First-principles data

CCdFO$_{3}$Rb (space group P$\bar{6}$c2, #188) / r2SCAN meta-GGA / static dielectric constant ε$_{0}$: 6
pyrochlore Dy$_{2}$O$_{7}$Ru$_{2}$ / PBEsol+U / static dielectric constant ε$_{0}$: 20